Q: What does PET-OMAD-S (machine-learned potential) give for anti-Ruddlesden–Popper Ca4As2O?
A: The volume per atom is 22.1 Å³/atom.

Task: estimate the MACE-MPA-0 (machine-learned potential) result for tetragonal CaPd2PAs (I4mm, tetragonal).
Answer: enthalpy of formation -0.79 eV/atom

Q: What does PBEsol give for ZnAu2Al (P4/mmm)?
A: The DOS within ~0.2 eV of E_F is 0.239 states/eV per atom, the Fermi velocity averaged over the Fermi surface is 11.74 10⁵ m/s, the Drude ħω_p (rms average over x, y and z) is 8.079 eV, the ħω_p,ab is 8.250 eV, the ω_p ∥ c is 7.726 eV and the orientationally averaged ρλ figure of merit is 10.02 10⁻¹⁶ Ω m².

Task: estimate the r2SCAN-L result for Sc4PAs3 (Cmmm) (+3% uniaxial strain along [010], other dimensions held).
Answer: DOS within ~0.2 eV of E_F 0.109 states/eV per atom

Q: What does HSE06 give for BaCdAl2Si (Imm2) (remark: doubtful: it includes the strain energy of another functional's geometry)?
A: The enthalpy of formation is -0.27 eV/atom.

Q: What does r2SCAN give for tetragonal YCoBN (P4/nmm, tetragonal)?
A: The volume per atom is 11.2 Å³/atom.

Task: estimate the r2SCAN result for orthorhombic CsAgCdSe2 (Cmme, orthorhombic).
Answer: hole effective mass (harmonic mean over directions) 0.853 m₀ and highest Gamma-point phonon wavenumber of the calculated cell 238.0 cm⁻¹

Task: estimate the GFN1-xTB (tight binding) result for CuPt-ordered In0.5Al0.5P (R3m, rhombohedral) (+1% uniaxial strain along [0001]).
Answer: strain energy per atom 0.758 meV/atom and uniaxial stress (tension positive) 0.998 GPa

Q: What does N12 give for tetragonal LaYAuZn (P4mm, tetragonal)?
A: The Debye temperature from elastic constants is 219.9 K.

Q: What does r2SCAN+D3(BJ) give for monoclinic ZnAt2 (C2/c, monoclinic)?
A: The volume per atom is 40.9 Å³/atom.

Task: estimate the MACE-MPA-0 (machine-learned potential) result for monoclinic ordered GdCoSi1.5Ge1.5 (C2, monoclinic).
Answer: enthalpy of formation -0.60 eV/atom

Q: What does PBEsol give for tetragonal CuSbAs2 (I-42d, tetragonal)?
A: The bulk modulus B_0 is 68 GPa.